## Ti$_4$SnSe$_8$ in R$\bar{3}$m, no. 166
r2SCAN results
net magnetization: 0.2 μB per atom

## RbAg2ReCl8 in P-1
r2SCAN+rVV10 results
net magnetization: 0.2 μB per atom

## MnTi$_2$O$_5$ in C2/c, no. 15
r2SCAN+U results
net magnetization: 0.0 μB per atom

## Fe6Rh5Pd in Immm
r2SCAN results
net magnetization: 2.1 μB per atom